Relaxed structures from a DFT study of O on P's site in GaP (F-43m)

They can include metastable forms, forms that only their symmetry keeps from distorting, and reference structures, such as a clean host or a free molecule. Many lattices were held, and may come from another functional. Learned potentials proposed many of the starting structures, and made any amorphous part.

A supercell with the defect (32 Ga, 1 O and 31 P atoms, charge +1), relaxed in r2SCAN:
64
Lattice="0 0 10.9039 0 10.9039 0 -10.9039 0 0" pbc="T T T"
Ga -10.892 0.016 0.003
Ga -2.721 2.725 0.029
Ga -8.184 8.186 0.024
Ga -8.088 2.814 0.209
P -9.531 1.37 1.399
P -4.167 1.425 1.363
P -1.348 4.084 1.367
P -9.475 6.738 1.365
P -4.059 6.837 1.384
P -6.818 9.549 1.365
P -1.349 9.552 1.38
O -7.033 3.857 1.595
Ga -5.656 2.809 2.643
Ga -8.088 5.243 2.638
Ga -2.772 0.023 2.729
Ga -0.021 2.704 2.748
Ga -2.72 5.423 2.726
Ga -10.878 8.133 2.729
Ga -5.478 8.181 2.724
Ga -8.199 10.882 2.745
P -4.166 4.089 4.027
P -6.813 6.735 4.023
P -6.853 1.37 4.081
P -1.388 1.352 4.1
P -9.531 4.053 4.082
P -1.368 6.798 4.085
P -9.551 9.517 4.1
P -4.107 9.535 4.086
Ga -5.459 0.013 5.439
Ga -2.771 2.723 5.429
Ga -10.891 5.449 5.437
Ga -5.451 5.455 5.446
Ga -8.179 8.136 5.422
Ga -2.722 8.184 5.439
Ga -8.199 2.707 5.473
Ga -0.01 10.897 5.459
P -9.551 1.353 6.839
P -4.107 1.366 6.821
P -6.818 4.087 6.806
P -1.349 4.072 6.804
P -9.536 6.801 6.816
P -4.085 6.817 6.802
P -1.367 9.538 6.818
P -6.834 9.553 6.803
Ga -2.691 5.472 8.143
Ga -5.434 8.213 8.143
Ga -8.18 0.03 8.22
Ga -2.723 0.013 8.171
Ga -10.878 2.724 8.223
Ga -5.479 2.728 8.174
Ga -8.184 5.428 8.17
Ga -10.892 8.187 8.169
P -4.06 4.068 9.518
P -6.842 6.843 9.513
P -1.346 6.819 9.536
P -4.084 9.554 9.539
P -6.813 1.428 9.621
P -1.368 1.367 9.557
P -9.474 4.087 9.618
P -9.537 9.54 9.555
Ga -5.227 5.684 10.672
Ga -5.451 0.005 10.901
Ga -10.896 5.456 10.9
Ga -2.691 8.212 10.884

A supercell with the defect (32 Ga, 1 O and 31 P atoms, charge +1), relaxed in HSE06:
64
Lattice="0 0 10.9039 0 10.9039 0 -10.9039 0 0" pbc="T T T"
Ga -10.891 0.015 0.003
Ga -2.72 2.725 0.031
Ga -8.184 8.184 0.027
Ga -8.089 2.815 0.215
P -9.532 1.369 1.4
P -4.171 1.43 1.365
P -1.348 4.084 1.368
P -9.474 6.735 1.367
P -4.056 6.841 1.385
P -6.817 9.55 1.365
P -1.348 9.554 1.381
O -7.044 3.852 1.6
Ga -5.666 2.813 2.639
Ga -8.089 5.236 2.637
Ga -2.772 0.024 2.728
Ga -0.02 2.703 2.749
Ga -2.721 5.42 2.727
Ga -10.879 8.131 2.728
Ga -5.478 8.18 2.726
Ga -8.198 10.881 2.746
P -4.171 4.087 4.022
P -6.816 6.733 4.021
P -6.852 1.371 4.081
P -1.389 1.352 4.1
P -9.532 4.052 4.083
P -1.37 6.797 4.085
P -9.551 9.516 4.099
P -4.106 9.534 4.086
Ga -5.457 0.013 5.438
Ga -2.772 2.724 5.428
Ga -10.891 5.449 5.437
Ga -5.451 5.455 5.446
Ga -8.178 8.134 5.423
Ga -2.722 8.183 5.441
Ga -8.198 2.706 5.475
Ga -0.008 10.897 5.459
P -9.551 1.353 6.84
P -4.106 1.366 6.822
P -6.817 4.086 6.806
P -1.348 4.071 6.801
P -9.536 6.801 6.817
P -4.086 6.818 6.802
P -1.366 9.538 6.818
P -6.835 9.556 6.8
Ga -2.689 5.47 8.14
Ga -5.437 8.216 8.14
Ga -8.178 0.029 8.222
Ga -2.722 0.011 8.172
Ga -10.879 2.724 8.225
Ga -5.478 2.726 8.175
Ga -8.184 5.425 8.171
Ga -10.892 8.185 8.171
P -4.056 4.067 9.515
P -6.844 6.847 9.508
P -1.347 6.819 9.536
P -4.086 9.554 9.538
P -6.815 1.431 9.622
P -1.37 1.367 9.558
P -9.474 4.085 9.621
P -9.536 9.539 9.555
Ga -5.207 5.704 10.652
Ga -5.451 0.006 10.901
Ga -10.896 5.455 10.9
Ga -2.689 8.215 10.886

A supercell with the defect (32 Ga, 1 O and 31 P atoms, charge +1), relaxed in PBEsol:
64
Lattice="0 0 10.9039 0 10.9039 0 -10.9039 0 0" pbc="T T T"
Ga -10.893 0.015 0.002
Ga -2.72 2.725 0.031
Ga -8.185 8.186 0.024
Ga -8.088 2.815 0.212
P -9.532 1.368 1.399
P -4.167 1.425 1.364
P -1.347 4.084 1.368
P -9.476 6.738 1.366
P -4.056 6.839 1.387
P -6.816 9.549 1.364
P -1.349 9.552 1.38
O -7.028 3.863 1.589
Ga -5.659 2.811 2.641
Ga -8.088 5.24 2.636
Ga -2.77 0.023 2.729
Ga -0.02 2.703 2.748
Ga -2.72 5.421 2.727
Ga -10.879 8.132 2.729
Ga -5.477 8.18 2.725
Ga -8.197 10.881 2.744
P -4.167 4.088 4.027
P -6.814 6.734 4.023
P -6.853 1.37 4.082
P -1.387 1.351 4.101
P -9.532 4.053 4.084
P -1.37 6.798 4.086
P -9.55 9.517 4.098
P -4.106 9.534 4.086
Ga -5.457 0.012 5.44
Ga -2.77 2.723 5.43
Ga -10.893 5.45 5.437
Ga -5.451 5.455 5.447
Ga -8.179 8.135 5.421
Ga -2.722 8.184 5.441
Ga -8.197 2.708 5.475
Ga -0.008 10.897 5.458
P -9.551 1.353 6.839
P -4.106 1.365 6.822
P -6.817 4.087 6.806
P -1.349 4.072 6.804
P -9.537 6.802 6.815
P -4.085 6.817 6.802
P -1.366 9.539 6.817
P -6.836 9.554 6.801
Ga -2.693 5.472 8.144
Ga -5.435 8.213 8.143
Ga -8.179 0.031 8.22
Ga -2.722 0.011 8.172
Ga -10.879 2.723 8.224
Ga -5.478 2.727 8.175
Ga -8.185 5.427 8.169
Ga -10.893 8.186 8.169
P -4.056 4.065 9.517
P -6.847 6.847 9.509
P -1.347 6.82 9.536
P -4.085 9.554 9.538
P -6.814 1.429 9.621
P -1.37 1.366 9.558
P -9.476 4.085 9.618
P -9.537 9.54 9.553
Ga -5.226 5.687 10.669
Ga -5.451 0.005 10.9
Ga -10.897 5.456 10.899
Ga -2.693 8.211 10.884

A supercell with the defect (32 Ga, 1 O and 31 P atoms, charge +1), relaxed in RPBE:
64
Lattice="0 0 10.9039 0 10.9039 0 -10.9039 0 0" pbc="T T T"
Ga -10.89 0.018 0.002
Ga -2.719 2.722 0.027
Ga -8.19 8.188 0.02
Ga -8.082 2.821 0.177
P -9.519 1.38 1.391
P -4.158 1.419 1.363
P -1.348 4.084 1.368
P -9.483 6.747 1.365
P -4.076 6.819 1.391
P -6.816 9.545 1.364
P -1.352 9.548 1.377
O -6.952 3.939 1.513
Ga -5.627 2.82 2.632
Ga -8.082 5.275 2.63
Ga -2.764 0.02 2.728
Ga -0.014 2.708 2.744
Ga -2.719 5.425 2.73
Ga -10.882 8.138 2.729
Ga -5.474 8.181 2.729
Ga -8.192 10.886 2.739
P -4.158 4.089 4.033
P -6.813 6.744 4.032
P -6.844 1.383 4.07
P -1.382 1.354 4.098
P -9.519 4.061 4.071
P -1.369 6.8 4.087
P -9.548 9.523 4.095
P -4.103 9.535 4.088
Ga -5.457 0.015 5.437
Ga -2.764 2.723 5.432
Ga -10.89 5.449 5.434
Ga -8.18 8.142 5.424
Ga -2.725 8.182 5.446
Ga -8.192 2.713 5.47
Ga -5.451 5.455 5.451
Ga -0.007 10.899 5.457
P -9.547 1.356 6.833
P -4.103 1.364 6.821
P -6.815 4.088 6.812
P -1.352 4.075 6.808
P -9.54 6.805 6.814
P -4.088 6.815 6.81
P -1.366 9.539 6.817
P -6.832 9.55 6.805
Ga -8.18 0.027 8.214
Ga -2.725 0.006 8.174
Ga -10.882 2.722 8.217
Ga -5.474 2.723 8.175
Ga -8.189 5.432 8.168
Ga -2.708 5.464 8.16
Ga -10.899 8.184 8.171
Ga -5.442 8.197 8.159
P -4.076 4.061 9.537
P -6.851 6.827 9.529
P -1.354 6.816 9.54
P -4.088 9.545 9.541
P -6.813 1.42 9.612
P -1.369 1.364 9.555
P -9.483 4.087 9.608
P -9.54 9.541 9.55
Ga -5.317 5.596 10.76
Ga -5.451 0.001 10.901
Ga -10.9 5.456 10.9
Ga -2.708 8.196 10.891
